First-principles data

PBEsol on HSE06 geometries run on La-doped HfO₂/SiO₂ bilayer on the Si(001) substrate, model's 5 Hf atoms bonded to five O in the amorphous HfO2 in a stack (remark: atoms' shifts narrowly missed their lab check; one small model of the interface; the frozen core made Hf's shifts 21% too large in test molecules) finished: average Hf 4f binding-energy shift in the initial-state approximation, referenced to the mean of the hafnium atoms inside the amorphous HfO₂ = -0.14 eV, min ΔEB(Hf 4f, initial state) relative to the amorphous HfO₂ interior mean = -0.46 eV, maximum Hf 4f binding-energy shift in the initial-state approximation, referenced to the mean in the amorphous HfO₂ interior = 0.11 eV